Calculated properties

| crystal | symmetry | system | functional | remark | formation energy per atom [eV per atom] |
|---|---|---|---|---|---|
| Ac2CrAlO6 | P4/mmm | - | PBEsol | not the ground state | -3.10 |
| monoclinic scandium hafnium niobium carbide (ScHf<sub>2</sub>NbC<sub>4</sub>) | #10 | - | r2SCAN | - | -0.98 |
| monoclinic Sb<sub>3</sub>N<sub>5</sub> | #15 | - | PET-MAD-S 1.6 (machine-learned potential) | - | 0.89 |
| VCo2Si | Fm-3m | - | RPA@PBEsol | doubtful: it includes the strain energy of another functional's geometry | -0.35 |
| tetragonal zirconium titanium silicide (ZrTiSi) | #129 | - | r2SCAN | - | -0.46 |
| Mn6BSi2 | P-62m | spins ferromagnetic | r2SCAN | - | -0.32 |
| CsSnTe2 | I4/mcm | - | vdW-DF-cx | - | -0.70 |
| tetragonal calcium gold oxide (Ca<sub>4</sub>AuO<sub>5</sub>) | #87 | - | PBEsol | - | -2.39 |
| trigonal Ag-Co-Cu-Al compound AgCoCu<sub>2</sub>Al<sub>6</sub> | #156 | - | PBEsol | - | -0.26 |
| AgAlPbTe4 | I-4 | - | MACE-MPA-0 (machine-learned potential) | - | -0.22 |
| orthorhombic magnesium copper oxide (MgCu<sub>2</sub>O<sub>3</sub>) | #65 | - | PBEsol | - | -1.11 |
| MgAs4S8 | P-1 | - | SevenNet-0 (machine-learned potential) | doubtful: it includes the strain energy of another functional's geometry | -0.17 |